HSE06 on r2SCAN+rVV10 geometries predicts that layered hexagonal (held flat) AlN with Zn on 8.33% of the cation sites and Zr on 8.33% of the cation sites (clamped to the wurtzite phase's (0001) plane at 0% biaxial strain, one quasi-random Al40Zn4Zr4N48 cell) (remark: not checked against measurements) has an energy relative to the wurtzite film of 352.7 meV per formula unit.
HSE06 on r2SCAN+rVV10 geometries gives layered hexagonal phase of GaN with an indium cation fraction of 16.7%, constrained to stay flat (epitaxial constraint: wurtzite-phase (0001), biaxial strain -1%, single quasirandom configuration, Ga40In8N48) (remark: not checked against measurements) an energy relative to the wurtzite film of 596.7 meV per formula unit.
HSE06 on r2SCAN+rVV10 geometries predicts that held-flat layered hexagonal AlN with 6.25% O substituting on the anion sublattice and 2.08% charge-compensating vacancies on the cation sublattice (clamped to the wurtzite phase's (0001) plane at +1% biaxial strain, Al47N45O3 cell) (remark: not checked against measurements) has an energy relative to the wurtzite film of 329.1 meV per formula unit.
DFT (PBEsol) predicts that h-BN-like AlN with 6.25% Hf and 2.08% compensating vacancies on the cation sublattice, constrained to be planar (epitaxial constraint: wurtzite-phase (0001), biaxial strain 0%, single quasirandom configuration, Al44Hf3N48) (remark: not checked against measurements) has an energy relative to the wurtzite film of 316.8 meV per formula unit.